Er3CuSiS7 (P63); DFT (r2SCAN) (remark: 4f moments left out); net magnetic moment 0.00 μB per atom